Calculated properties

Compound; System; Theory; Remark; Result
near-interface oxygen vacancy in a-SiO2/a-InGaZnO4; 0.3 Å into the amorphous SiO2 from interface 1; HISS; "one site in one model; one charge is only metastable; a nearby site is lower; a lower state of another sort isn't counted; the same calculation in HSE06 missed its lab check"; trap energy E_T − E_V for the +2/+1 transition, with respect to the a-InGaZnO4 valence band 3.62 eV
an O vacancy with added S near the interface of amorphous Al2O3 on amorphous InGaZnO4; 0.6 Å into the amorphous Al2O3 from interface 1; HISS; "one site in one model; includes a wider rearrangement of the stack; its depth differs with its charge; the same calculation in HSE06 missed its lab check"; trap energy E_T − E_V for the +4/+2 transition, with respect to the a-InGaZnO4 valence band 2.24 eV